1. Ru2CaBa3O9 (P-3m1), hafnium atom occupying a barium lattice site (Hf_Ba) (site 1 of 2), 1 in 6: PBEsol substitution energy -0.23 eV
2. InIr2O6 (P-31m): r2SCAN (remark: doubtful: the cell's symmetry or starting geometry may have kept it from a lower structure) density of states within about 0.2 eV of the Fermi level 0.371 states/eV per atom, spin polarisation near the Fermi level -81.98 %, largest spin moment on one atom 0.743 μB
3. Bi2In3Ba2, film with its surfaces parallel to the (100) planes, about 12 Å thick (on the ordered crystal's own axes), with Sb for the outermost Bi: HSE06 computed band gap 0.00 eV
4. AlV3 (Pm-3n), mercury atom occupying an aluminum lattice site (Hg_Al), 1 in 8: r2SCAN lattice constant a 4.799 Å, mean distance from the doped site to its 12 nearest neighbours 2.751 Å, change in volume per atom 0.796 %
5. MoNb2Ta5C8 (C2/m), neutral carbon vacancy (V_C) (next to 2 Nb and 4 Ta), 32-atom cell, from the pure elements: r2SCAN formation energy 0.79 eV
6. Ga3PtY3 (P-1), zinc atom occupying a gallium lattice site (Zn_Ga) (next to 1 Ga and 3 Pt), 1 in 12: PBEsol density of states within about 0.4 eV of the Fermi level 0.741 states/eV per atom
7. Ho2CF2, (11-20) film, about 7 Å thick, with Y for the outermost Ho: HSE06 largest spin moment on one atom 3.959 μB
8. ZrTe2 (P63mc), sheet, 2 layers: r2SCAN+rVV10 density of states within about 0.2 eV of the Fermi level 0.251 states/eV per atom
9. La3Pt4Ge2 (C2/m), (010) surface, 6.5 Å film: HSE06 work function 3.64 eV
10. Zn2PtTa(110) (P4mm), 8.0 Å film: vdW-DF3-opt1 density of states within about 0.2 eV of the Fermi level 0.538 states/eV per atom
11. Zn2Cd5Se7 (Cm): HISS computed widest gap near the Fermi level 1.986 eV, computed gap between filled and empty levels 1.986 eV
12. rutile magnesium fluoride, under -1% of biaxial strain in the (001) plane: HSE06@PBE computed widest gap near the Fermi level 9.457 eV, computed gap between filled and empty levels 9.457 eV [measured: unstrained MgF2 (P42/mnm): band gap = 12.0 eV]